First-principles data

Crystal, Symmetry, Method, net spin moment [Bohr magnetons per atom]
tetragonal Al1 Cr1 Mo1 Ru4 Zn1, P4/mmm, PBEsol, 0.00
trigonal In3 N1, P3m1, r²SCAN, 0.00